First-principles data

HfCuP in P-6m2
functional: MACE-MPA-0 (machine-learned potential)
remark: without LO-TO splitting
maximum zone-center phonon frequency (no LO-TO splitting): 402 cm^-1

ScBiO3 in Cc, -1.5% biaxial strain in the (001) plane
functional: DFT-PBEsol
remark: without LO-TO splitting
maximum zone-center phonon frequency (no LO-TO splitting): 663 cm^-1